At the r2SCANh level, BSe3Tl3 (space group P2_1/m) shows a magnetic moment of 0.00 Bohr magnetons per atom.

At the r2SCAN level, Ta2Ti (space group I4/mmm) shows a magnetic moment of 0.00 Bohr magnetons per atom.